Calculated properties

RPBE//r2SCAN+rVV10 run on H-terminated Si0.5Ge0.5(100)-(2×1) (one H per dimer atom) after adsorption of 6.5 O atoms/nm², removal of one surface atom as SiH2(g), surface unit cell of 1.23 nm² (remark: not checked against measurements; a rebuilt layer, which a real surface needn't reach; an upper bound; one random arrangement of the alloy) finished: lowest-energy removal cost among the sites examined, any ligands taken off the surface = 3.91 eV
DD-r2SCAN run on 4H-SiC, complex formed by a F-for-C substitution and a C vacancy, hexagonal and quasi-cubic C sites, net spin 0 μB at charge +1 and 1 μB at charge 0, metastable configuration at charge 0 (remark: it has rearranged away from the named sites; such values missed their lab check) finished: vertical luminescence energy for conduction-band electron capture, initial defect charge +1 = 0.56 eV, vertical optical ionization energy, electron to the conduction band, initial charge state 0 = 1.55 eV, vertical photoluminescence energy for hole capture at charge 0 = 1.95 eV, vertical valence-band-to-defect transition energy, initial charge +1 = 2.94 eV
harmonic transition-state theory on rev-vdW-DF2 run on HCl* → Cl* + H* elementary step on the (110) facet of Mo3Si (Si termination, 11.8 O/nm² precoverage), 1.35 nm² surface supercell (remark: this method missed its lab check on clean surfaces' barriers; the surface itself rearranges; an adsorbed state may be short-lived; the layer has a lower arrangement that the search missed) finished: log10 k_f(200 °C) in s⁻¹ = 5.6, log10 k_f(300 °C) in s⁻¹ = 6.9, log10 k_f(400 °C) in s⁻¹ = 7.7
r2SCAN+rVV10 run on hydroxylated α-Al2O3(1-102) surface bearing 4.1 terminal OH and 4.1 bridging OH per nm², reaction O-H* + TiCl4 → O-TiCl3* + HCl (first ligand exchange), 1.22 nm² surface cell finished: change in zero-point energy upon adsorption, before any reaction = 0.06 eV
r2SCAN molecular dynamics run on (101) surface of α-cristobalite SiO2 with a single-silanol density of 4.9 per nm², one impact of a neutral 25 eV Ar atom, incident along the normal, aimed at a point 0.1 Å from the highest Si atom, on a line that passes 0.87 Å from O at the top and 1.68 Å from H 0.1 Å above the top, slab at 0 K, depths below the host's highest atom, negative above it (remark: one trajectory, not a mean) finished: projectile depth d(t = 60.8 fs) = 0.09 Å, projectile depth d(t = 100.4 fs) = -0.56 Å, projectile depth d(t = 139.4 fs) = -1.25 Å, projectile depth d(t = 178.4 fs) = -1.97 Å, projectile depth d(t = 217 fs) = -2.70 Å
r2SCAN on HSE06 geometries run on alpha-GaN, complex formed by a Sc-for-Ga substitution and the F interstitial, charge 0, spin 1/2, about Cs symmetry, nucleus: F with 1 Sc at 1.94 Å and 1 N at 2.17 Å, part of the defect, 2.17 Å from the atom with the most spin (remark: this charge is never the stable one; in a test radical the isotropic part was over 25% off the all-electron value) finished: isotropic part of the fluorine-19 hyperfine coupling = 330 MHz, anisotropic hf coupling A_aniso of ¹⁹F (A∥ = A_iso + 2A_aniso) = 154 MHz
HSE06 ΔSCF on r2SCAN+rVV10 geometries run on fluorine-terminated m-HfO2(001) with a bridging F density of 7.6 nm⁻², C atom (bonded to H, 2 C and Ru; one of 7 alike) of intact adsorbed Ru(EtCp)2, θ = 0.95 nm⁻² (remark: its lab check passed, but had no case like this; one of several forms of this termination; the surface is metastable, as it has a lower form) finished: BE(C 1s) relative to E_vac of the surface prior to adsorption (single-line experimental calibration) = 290.03 eV
r2SCAN ΔSCF on r2SCAN+rVV10 geometries run on clean wz-ZnO(10-10) surface, C atom (in C3H9Si; bonded to 3 H and Si; C-Si 1.88 Å) of reacted SiMe3Cl (split into C3H9Si (on O) and Cl (on Zn)), θ = 0.75 nm⁻² (remark: not checked against measurements; other products may be lower) finished: C 1s BE shift referenced to C attached to 3 H and one Si in chlorotrimethylsilane vapor = -0.74 eV, initial-state part of the C 1s shift relative to C bonded to 3 H and Si in gaseous SiMe3Cl = 0.71 eV, final-state component of the C 1s XPS shift relative to C with 3 H and Si neighbors in gaseous chlorotrimethylsilane = -1.45 eV
r2SCAN+rVV10 run on bare θ-TaN(0001), ending in Ta, surface Ta atom (bonded to 3 N, and to 2 O and C of the adsorbate; 0.1 Å above the adsorbate-free surface's top heavy atom) beside reacted HCOOH (split into CH2O (on Ta) and O (on Ta)), θ = 1.12 nm⁻² (remark: the surface is metastable, as it has a lower form; other products may be lower) finished: Ta-N bond distance = 2.27 Å, shortest surface–adsorbate Ta–O distance = 2.14 Å, longest Ta–O bond length to the adsorbate = 2.31 Å, Ta–C bond length to the adsorbate = 2.28 Å
r2SCAN ΔSCF on r2SCAN+rVV10 geometries run on Ru(0001) (clean surface), C atom (bonded to H, 2 C and Hf, and to Ru of the surface) of intact adsorbed Hf(MeCp)2Me(OMe), θ = 0.63 nm⁻² (remark: its lab check passed, but had no case like this; partly dissociated, with a bond stretched by over 18%; at best metastable, as a reacted form is lower) finished: C 1s BE (vs. E_F, one-point calibration to experiment) = 284.54 eV
DD-r2SCAN run on sphalerite-type CdTe, Sn-for-Cd substitution, ground-state configuration in each charge state (remark: not checked against measurements) finished: charge-state +2 relaxation volume, Fermi level pinned to the valence band edge = 17.0 Å^3, defect relaxation volume in charge state +2 at E_F = E_CBM = 43.8 Å^3, linear strain dependence of the formation energy under in-plane biaxial tension on (001), defect charge +2, Fermi level pinned at the valence band edge = -29 meV/%, rate of change of formation energy with axial tensile strain, stress applied along [110] only, charge +2, electron chemical potential at the valence band maximum = -15 meV/%
r2SCAN run on indium zinc oxide (amorphous, 1 In per 1 Zn), In atom (neighbours O at 2.04, 2.08, 2.09 and 2.16 Å; nearest metal Zn at 3.06 Å; 2.76 Å from the defect) at interstitial H (charge +1; as a hydroxyl; nearest metals In at 2.6 Å, In at 2.6 Å, In at 2.8 Å, Zn at 2.9 Å and Zn at 3.1 Å) (remark: not checked against measurements; a learned potential made the glass; without the cell's charged background, about 0.2 eV higher per unit of positive charge; with the core hole its sign may differ) finished: ΔE_B(In 1s, initial state) with respect to the pristine-film In average = 0.45 eV, ΔE_B(In 1s, initial state) with respect to the same site in the defect-free cell = 0.34 eV
HSE06 run on a Si dangling bond (backed by two C and one N) with Sb in place of the Si near the interface of nitrided SiO2 on 4H-SiC(11-20), 0.7 Å into the 4H-SiC from interface 1 (remark: one site in one model; one charge is only metastable; this method missed its lab check) finished: (0/-1) charge transition level above the VBM of 4H-SiC = 3.88 eV
r2SCAN run on monoclinic ZrO2 (P21/c, no. 14), complex formed by a C-for-O substitution and a Ga-for-Zr substitution, ground-state configuration in each charge state (remark: the supercell may bias an open shell's anisotropy; not checked against measurements) finished: lowest of the three principal elastic dipole components, charge +2, Fermi level pinned to the VBM (positive = lattice dilation) = -3.1 eV, second-largest principal value of the elastic dipole tensor P_ij at q = +2 with the Fermi level at the valence band edge (positive sign for expansion) = 3.9 eV, largest elastic dipole eigenvalue at charge +2, Fermi energy at the valence-band maximum (positive if the lattice expands) = 8.4 eV
r2SCAN run on diamond cubic Si, complex formed by a substitutional Al impurity and a substitutional S impurity, net magnetization 0 μB (q = +1), 1 μB (q = 0) (remark: such values missed their lab check) finished: emission FWHM at 0 K for electron capture in charge state +1 = 0.04 eV, PL FWHM (0 K, hole capture, initial charge 0) = 0.16 eV
PBEsol ΔSCF on r2SCAN+rVV10 geometries run on Ir(111), with a quarter layer of O in fcc hollows (2×2), surface Ir atom (bonded to O and 9 Ir, and to C of the adsorbate; 1.0 Å below the adsorbate-free surface's top heavy atom; one of 2 alike) beside intact adsorbed dicobalt hexacarbonyl tert-butylacetylene, coverage 0.98 per nm² (remark: its lab check passed, but had no case like this; at best metastable, as a reacted form is lower) finished: Ir 4f7/2 BE (vs. E_F, one-point calibration to experiment) = 60.91 eV, ΔBE(Ir 4f7/2) vs. the substrate peak = 0.10 eV
HSE06 on r2SCAN+rVV10 geometries run on wurtzite Al0.75Sc0.25N with As on 8.33% of the anion sites, stress-free, one quasi-random Al36Sc12N44As4 cell, lowest unconstrained path found for polarization reversal in 48 formula units (remark: not checked against measurements) finished: ferroelectric switching barrier = 70.6 meV per formula unit
LAK on r2SCAN geometries run on amorphous In-Ga-Zn oxide (In:Ga:Zn = 3:1:1), Ga atom (bonded to 5 O; to 6 O without the defect; 2.24 Å from the defect) at an O vacancy holding two H (charge +2; as one H on metal and a hydroxyl; the missing O was bonded to 1 In and 2 Ga; nearest metals Ga at 1.9 Å, Ga at 2.2 Å, In at 2.8 Å, In at 3.4 Å and In at 3.5 Å) (remark: such values missed their lab check; a learned potential made the glass) finished: gallium-71 quadrupolar coupling C_Q = 21.8 MHz
r2SCAN+rVV10 run on BaTiO3 (perovskite, 8 f.u. cell, 1 Ca in place of Ba, 1 Hf in place of Ti), single SQS, zero stress, space group R3m (remark: not checked against measurements) finished: mean hafnium–ligand distance = 2.072 Å, shortest bond distance involving hafnium = 2.048 Å, effective co-ordination number of hafnium = 6, largest Hf displacement magnitude u_max from ideal positions = 0.07 Å, largest O displacement magnitude u_max from ideal positions = 0.08 Å
G0W0@ωB97X-D3(BJ)//ωB97X-D3(BJ) run on gaseous PhNHMe, name: N-methylaniline (remark: not checked against measurements) finished: binding energy of occupied level 17 counted down from the HOMO, degenerate levels counted once = 22.0 eV, binding energy of occupied level 18 counted down from the HOMO, degenerate levels counted once = 23.4 eV, binding energy of occupied level 19 counted down from the HOMO, degenerate levels counted once = 25.9 eV, binding energy of occupied level 20 counted down from the HOMO, degenerate levels counted once = 28.8 eV
ωB97M(2) with measured sublimation enthalpies and rev-vdW-DF2's formation energy of the solid run on reaction ScCp3(g) + SiHCl3(g) + 5/2 H2(g) → ScSi(s) + 3 CpH(g) + 3 HCl(g) (remark: the same calculation in ωB97M-V missed its lab check) finished: reaction enthalpy at 298 K = 3.99 eV
r2SCAN run on diffusion of the interstitial H along the coincidence interface of Si-terminated CoSi2(111) with Ta-terminated WC-type TaN(0001), matched at 7:12 surface cells, rotated by 10.9°, TaN strained by -2.2% and -2.2% (remark: this method missed its lab check; an idealized interface) finished: activation energy for migration along [-101] = 1.10 eV, activation energy for migration along [1-21] = 1.10 eV, lowest-direction migration energy relative to bulk = 0.89 eV, migration barrier in the easiest direction minus the bulk's, plus the segregation energy = -0.37 eV
HSE06 on r2SCAN geometries run on amorphous 1:4:1 indium-gallium-zinc oxide, O atom (bonded to 1 In, 1 Ga and 1 Zn; 3.85 Å from the defect) at an O vacancy (charge +2; the missing O was bonded to 1 In and 3 Ga; nearest metals Ga at 2.1 Å, Ga at 2.2 Å, Ga at 2.3 Å, In at 2.5 Å and Ga at 3.1 Å) (remark: such values missed their lab check; a learned potential made the glass; includes a lasting rearrangement of the glass) finished: ¹⁷O C_Q = 5.34 MHz
r2SCAN+rVV10 run on lone W atom on unsupported monolayer 1H-MoS2 with one S vacancy on the upper face, under 6% in-plane biaxial tension, at the top of the penetration barrier finished: z (mid-plane of the sheet = 0) = -1.12 Å, Bader partial charge of tungsten = 0.96 e, m_Hirshfeld(W) = 0.31 μ_B, total spin magnetic moment = 2 μ_B
ωB97M-V//ωB97X-D3(BJ) run on the gas-phase ligand exchange Cu(P(CH3)3)(acac) + Zn(C2H5)2 → Cu(P(CH3)3)(C2H5) + Zn(C2H5)(acac), acac: acetylacetonate finished: κ_Eck at 100 °C for the highest-lying TS = 1, κ_Eck at 200 °C for the highest-lying TS = 1, κ_Eck at 300 °C for the highest-lying TS = 1, κ_Eck at 400 °C for the highest-lying TS = 1
r2SCAN run on amorphous 10:1:1 indium-gallium-zinc oxide, O atom (bonded to 3 In; 2.81 Å from the defect) at an O vacancy holding one H (charge -1; as H on metal; the missing O was bonded to 3 In; nearest metals In at 1.8 Å, In at 2.2 Å, In at 2.2 Å, In at 2.9 Å and In at 3.6 Å) (remark: not checked against measurements; a learned potential made the glass; it may ionize in a larger cell; metals trap two of the electrons, and in HSE06 such forms are almost never as stable as charge +1; without the cell's charged background, about 0.2 eV higher per unit of positive charge; with the core hole its sign may differ) finished: ΔE_B(O 1s, initial state) with respect to the pristine-film O average = 0.37 eV, ΔE_B(O 1s, initial state) with respect to the same site in the defect-free cell = -0.15 eV
r2SCAN-D4/SMD//B3LYP-D4 run on GeH2F-SiH3 + HO2⁻ reaction in aqueous solution (Ge–Si bond oxidation, SiGe cluster model), extra explicit H2O: 3, etchant: 1 mol/L, reaction type: multistep oxidation (remark: this method missed its lab check; the change with temperature is unreliable; counts from a minimum that may not be reached; ωB97M-V's barriers for Ge and SiGe are far above those from measured etch rates) finished: base-10 logarithm of the per-bond Eyring rate in s⁻¹ at 80 °C and an etchant concentration of 1 mol L⁻¹ = 6.9
r2SCAN+rVV10//rev-vdW-DF2 run on the reaction Al(CH3)2Cl* → Al(CH3)2* + Cl* on Al-terminated θ-CuAl2(001) precovered with 6.8 I per nm², 1.46 nm² cell (remark: the same calculation in rev-vdW-DF2 missed its lab check on clean surfaces' barriers; the saddle has no imaginary mode on a rigid slab; the surface itself rearranges) finished: activation energy (E_a) relative to the adsorbed reactant state = 0.82 eV
HSE06 run on near-interface Si dangling bond with three O neighbours in SiO2/Si(001) (model 4), 3.3 Å into the amorphous SiO2 from interface 1, total charge 0, reaction: Si• + H2O → Si-OH + H (remark: one path at one site in one model; the bonds that change differ from those named; only one step of a longer route, starting from an intermediate; not checked against measurements) finished: energy of the final state with respect to the neutral dangling bond plus free H2O = -0.43 eV
rev-vdW-DF2 run on H2 adsorbed on Ru/Si-terminated CsCl-type RuSi(110) precovered with 15.4 F per nm², 0.97 nm² cell (remark: the layer has a lower arrangement that the search missed; the search may have missed a lower arrangement of the layer; may include a further rebuilding of the surface; the layer is metastable; a rough estimate, and no saddle) finished: penetration barrier through the adlayer, relative to the gas-phase molecule = 0.96 eV
rev-vdW-DF2 run on amorphous InGaZnO4 with a surface OH density of 6.9 nm⁻², band of the Ga-O stretch of O bonded to Ga, In and Zn (mixed with the Zn-O stretch of O bonded to two Ga and two Zn; one mode per cell) at the reacting site after the step O-H* + ZnEt2 → O-ZnEt* + C2H6, 1.2 nm² supercell (remark: such values missed their lab check in r2SCAN+rVV10; one small patch, and a learned potential made the glass; the product may have lower forms; less sure, as it couples to atoms that were held) finished: wave number (harmonic) = 492 cm⁻¹
HSE06 on r2SCAN+rVV10 geometries run on ZrO2:Ti (Pca2₁, Ti on 12.5% of cation sites), lattice-matched to the polar phase's (111) plane under +2% biaxial strain, own minimum-energy orientation, cation disorder from a single Zr28Ti4O64 SQS (remark: not checked against measurements; the polar phase is strongly distorted; the best-oriented polar phase is strongly distorted) finished: energy relative to the polar o-phase (Pca2_1) film = 0.0 meV per formula unit